Formula, Symmetry, Method, Result
B27-BTi, -, DFT (r2SCAN), 3d orbital population per Ti atom (occupied states) 2.8; barycentre of the filled part of the Ti 3d band referenced to the Fermi energy -1.78 eV; 2p orbital population per B atom (occupied states) 2.7; barycentre of the filled part of the B 2p band referenced to the Fermi energy -3.37 eV
KCuPO4, Pbca, r²SCAN+U, 2p orbital population per O atom (occupied states) 5.1; band center ε_2p − E_VBM of occupied O states -2.89 eV
rubidium copper bismuth arsenide (Rb4Cu2BiAs), "Amm2, #38", r²SCAN+rVV10, 4p orbital population per Rb atom (occupied states) 6.0; band center ε_4p − E_VBM of occupied Rb states -12.31 eV; 3d orbital population per Cu atom (occupied states) 9.8; band center ε_3d − E_VBM of occupied Cu states -2.00 eV; 6s orbital population per Bi atom (occupied states) 1.8; band center ε_6s − E_VBM of occupied Bi states -9.86 eV
barium palladium arsenide (BaPd2As2), "I4/mmm, #139", DFT (r2SCAN), 5p orbital population per Ba atom (occupied states) 6.0; barycentre of the filled part of the Ba 5p band referenced to the Fermi energy -13.24 eV; 4d orbital population per Pd atom (occupied states) 9.3; barycentre of the filled part of the Pd 4d band referenced to the Fermi energy -3.05 eV; 4s orbital population per As atom (occupied states) 1.7; barycentre of the filled part of the As 4s band referenced to the Fermi energy -11.05 eV
CaTiRh, P4/nmm, DFT (r2SCAN), 3d orbital population per Ti atom (occupied states) 2.9; barycentre of the filled part of the Ti 3d band referenced to the Fermi energy -2.15 eV; 4d orbital population per Rh atom (occupied states) 8.5; barycentre of the filled part of the Rh 4d band referenced to the Fermi energy -3.01 eV
10H-CSi, "P3m1, #156", DFT (r2SCAN), 3p orbital population per Si atom (occupied states) 2.0; 2p orbital population per C atom (occupied states) 3.8; band center ε_2p − E_VBM of occupied C states -3.67 eV
Ca2Mn2O7, P-1, r²SCAN+U, 3d orbital population per Mn atom (occupied states) 4.8; band center ε_3d − E_VBM of occupied Mn states -4.33 eV; 2p orbital population per O atom (occupied states) 4.9; band center ε_2p − E_VBM of occupied O states -2.95 eV
Y2Ni5B4, C2/m, DFT (r2SCAN), 4d orbital population per Y atom (occupied states) 2.1; barycentre of the filled part of the Y 4d band referenced to the Fermi energy -2.88 eV; 3d orbital population per Ni atom (occupied states) 8.8; barycentre of the filled part of the Ni 3d band referenced to the Fermi energy -2.36 eV; 2p orbital population per B atom (occupied states) 2.8; barycentre of the filled part of the B 2p band referenced to the Fermi energy -4.50 eV